Computed values

Q: What does optB88-vdW give for As4Ga3In2P in R3m?
A: The formation energy is -0.27 eV/atom.

Task: estimate the r2SCAN result for CdHg4Se3Te2 in Imm2 (-0.8% biaxial strain in the (001) plane) (remark: without LO-TO splitting).
Answer: highest zone-center phonon 168 cm-1

Q: What does r2SCAN give for TaRu5Si4 in P4/mmm (-1.5% biaxial strain in the (110) plane) (remark: without LO-TO splitting)?
A: The highest zone-center phonon is 475 cm-1.

Task: estimate the r2SCAN+rVV10 result for V2MoS5Te in P3m1.
Answer: magnetic moment 0.21 μB/atom